Pt(MeCp)Me3 adsorbed on hydroxylated wurtzite ZnO(0001), with 5.6 bridging OH per nm² (coverage 0.92 per nm², intact) was studied in r2SCAN+rVV10 (remark: not checked against measurements; partly dissociated, with a bond stretched by over 18%; the slab has an unscreened polarization field; a bond of the surface opens), where its adsorption energy (negative if bound) equals -1.52 eV. Al substituting for Nb in hexagonal NbB2 in P6/mmm was studied in RPBE on r2SCAN geometries (remark: not checked against measurements), where its solution energy (against bulk Al and bulk Nb) equals 2.26 eV. Within rev-vdW-DF2//r2SCAN+rVV10, the reaction As (adatom) + P (top layer) → As (top layer) + P (adatom) (incorporation of an adatom) on clean GaP(110) (1.25 nm² cell) (remark: not checked against measurements) is found to have an incorporation energy (negative if favourable) of 0.20 eV. RuAl(110), Al/Ru-terminated: CO* → C* + O* was studied in optB88-vdW//rev-vdW-DF2 (remark: the same calculation in rev-vdW-DF2 missed its lab check), where its activation barrier from the adsorbed reactant equals 1.74 eV and its energy of the transition state relative to the gas-phase reactant equals -0.46 eV. the reaction HfCp(NH)* + H* → Hf(NH)* + CpH* on Hf/N-terminated HfN(100) was studied in harmonic transition-state theory on r2SCAN+rVV10//rev-vdW-DF2 (remark: the same calculation in rev-vdW-DF2 missed its lab check on barriers; the saddle is only one stage's, and another may be higher; DFT didn't follow the whole path), where its log10 of the forward rate constant in s⁻¹ (200 °C, per site at unit coverages) equals -10.4, its log10 of the forward rate constant in s⁻¹ (300 °C, per site at unit coverages) equals -6.5, its log10 of the forward rate constant in s⁻¹ (400 °C, per site at unit coverages) equals -3.7 and its log10 of the backward rate constant in s⁻¹ (300 °C, per site at unit coverages) equals 9.8. Within HSE06 on r2SCAN+rVV10 geometries, polar orthorhombic (Pca21) Hf0.5Zr0.5O2 with Ba on 6.25% of the cation sites and compensating vacancies on 3.12% of the O sites ((111) film at -2% biaxial strain, one quasi-random Hf15Zr15Ba2O62 cell, uniform polarization reversal with oxygen crossing the cation planes, through Pbcm) is found to have a calculated band gap (at the transition state) of 5.15 eV. Within rev-vdW-DF2, the band of the Hf-O stretch of OH bonded to Hf (mixed with the bend of OH bonded to Hf; the lower in wavenumber of 2 such; 2 modes per cell) at the reacting site before the step Hf-O-H* + ZrCl4 → Hf-O-ZrCl3* + HCl (earlier: HfCl4 binds at O-H and loses Cl as HCl, then H2O replaces the grafted group's Cl with OH, releasing HCl (three times)) on Q³ α-cristobalite SiO2(101) surface (4.9 SiOH nm⁻²) (1.6 nm² cell) (remark: such values missed their lab check in r2SCAN+rVV10) is found to have a harmonic wavenumber (intensity-weighted mean) of 531 cm-1. Within LAK on r2SCAN geometries, a Zn atom (bonded to 4 O; 3.39 Å from the defect) at an O vacancy with one H 2.7 Å away (charge -1; as H on metal; the missing O was bonded to 1 In, 1 Ga and 1 Zn; the metals nearest to the vacant site are Zn at 1.8 Å, In at 1.8 Å, In at 2.8 Å, In at 2.9 Å and Ga at 3.1 Å) in amorphous 4:2:3 indium-gallium-zinc oxide (remark: such values missed their lab check; a learned potential made the glass; metals trap two of the electrons, and in HSE06 such forms are almost never as stable as charge +1) is found to have a quadrupole coupling C_Q of ⁶⁷Zn of 18.4 MHz. Within harmonic transition-state theory on rev-vdW-DF2, the reaction Ni(Me-amd)2* → Ni(CH3NC(CH3)NCH2)(Me-amd)* + H* on Al/Ni-terminated NiAl(110) precovered with 12.2 Al per nm² (1.64 nm² cell, Me-amd: N,N'-dimethylacetamidinate) (remark: this method missed its lab check on clean surfaces' barriers; the surface itself rearranges; may be too fast, as any rise to the separated fragments isn't counted) is found to have a log10 of the reaction probability per collision from the gas (300 °C) of 0.0. An H that isn't a hydroxyl's at an O vacancy holding one H (charge 0; with one electron trapped on metals) in amorphous 2:1:3 indium-gallium-zinc oxide was studied in DFT-r2SCAN (remark: not checked against measurements; a learned potential made the glass; such forms are almost never the stable ones; most sites may ionize in a larger cell; some sites aren't minima in HSE06; some sites have a separate and much higher structure than the next lower charge's), where its isotropic ¹H hyperfine coupling (mean over 10 sites) equals 52 MHz, its isotropic ¹H hyperfine coupling (lowest of 10 sites) equals 2.0 MHz, its isotropic ¹H hyperfine coupling (highest of 10 sites) equals 131 MHz and its scatter (1σ) of the isotropic ¹H hyperfine coupling (over 10 sites) equals 43 MHz. a free-standing (101) slab of tetragonal (P42/nmc) ZrO2 with 6 cation layers (indexed on a 3.6 × 3.6 × 5.2 Å cell, with 2 H2O taken up on each face, doped with 2 Y for Zr and 1 O vacancy per 45 Å² cell, dopants in the second cation layer) was studied in r2SCAN+rVV10 (remark: not checked against measurements; includes a lasting rearrangement of the host), where its mean effective coordination number of Y equals 7.6, its mean bond length of Y equals 2.339 Å, its mean Bader charge of Y equals 2.26 e, its shortest distance from Y to Y equals 3.57 Å, its shortest distance from Y to O vacancy equals 4.05 Å and its mean change in the bond vectors far from the dopants equals 0.02 Å. The reaction ZrH3* + F* → Zr vacancy + ZrH3F(g) at a top Zr atom (originally bonded to 6 F; already out on the surface, 6.4 Å from its lattice site) on fluorinated m-ZrO2(-111), F areal density 18.0 × 10¹⁴ cm⁻² (in a rebuilt form of the surface, 1.33 nm² cell) was studied in r2SCAN+rVV10 (remark: not checked against measurements; includes a rearrangement of the surface; the surface has many rebuilt forms, and lower ones may exist; the surface is metastable, as it has a lower form), where its desorption energy of the etch product equals 3.87 eV.